crystal, system, method, remark, result
methylated amorphous SiO2 with 2.8 Si-CH3/nm² and 1.4 OH/nm² (model of SiOCH), "reaction O-H* + HfCp2Me2 → O-Hf(C5H5)2Me* + CH4 (HfCp2Me2 = bis(cyclopentadienyl)dimethylhafnium), 1.45 nm² cell, gas at 10 Pa", transition-state theory on rev-vdW-DF2//r²SCAN+rVV10, not checked against measurements; one patch of a glass that a learned potential made; the slab may have a lower form, Arrhenius activation energy for product desorption into the gas phase at 250 °C 0.05 eV; log10 k_des (k_des in s⁻¹) for the gaseous product at 250 °C 12.0
amorphous Si3N4 with 4.3 NH2 and 4.3 NH per nm², "reaction N-H* + PCl3 → N-PCl2* + HCl, 1.16 nm² cell, gas at 10 Pa", transition-state theory on rev-vdW-DF2//r²SCAN+rVV10, not checked against measurements; its edge-sharing tetrahedra may be unusually reactive; one patch of a glass that a learned potential made; the adsorbed by-product has given its proton to another atom; the slab has a lower form, Arrhenius activation energy for product desorption into the gas phase at 250 °C 1.09 eV; log10 k_des (k_des in s⁻¹) for the gaseous product at 250 °C 5.7
a-HfO2 (6.7 OH/nm²), "reaction O-H* + HfCp2Me2 → O-Hf(C5H5)2Me* + CH4 (HfCp2Me2 = bis(cyclopentadienyl)dimethylhafnium) at a full inhibitor layer of acetic acid (bound by AcOH + OH* → C2H3O2* + H2O; 6.7 per nm²), less one molecule per cell,, 1.19 nm² cell, gas at 10 Pa", transition-state theory on HSE06-D3(BJ)//r²SCAN+rVV10, "not checked against measurements; a surface atom is drawn up, over an unknown barrier; one patch of a glass that a learned potential made; with estimated vibrations", Arrhenius activation energy for product desorption into the gas phase at 250 °C 0.13 eV; log10 k_des (k_des in s⁻¹) for the gaseous product at 250 °C 11.7
a-Al2O3 (7.2 OH/nm²), "reaction O-H* + MoO2Cl2 → O-MoO2Cl* + HCl at a full inhibitor layer of HCOOH (bound by HCOOH + OH* → CHO2* + H2O; 4.5 per nm²), less one molecule per cell,, 1.11 nm² cell, gas at 10 Pa", transition-state theory on r²SCAN+rVV10, not checked against measurements; one patch of a glass that a learned potential made; the slab has a lower form; with estimated vibrations, Arrhenius activation energy for product desorption into the gas phase at 400 °C 0.36 eV; log10(A_des / s⁻¹) for the gaseous product at 400 °C 15.1; log10 k_des (k_des in s⁻¹) for the gaseous product at 400 °C 12.4